ordered LuCuSTe$_{0.5}$Se$_{0.5}$ (space group Cm) was studied in HSE06 hybrid DFT, where its average distance from the Lu site to its 9 nearest neighbors equals 2.971 Å.